Cd4Te3S [Pmm2] / r2SCAN / hole Fröhlich mass 0.51 m_e / electron Fröhlich mass 0.10 m_e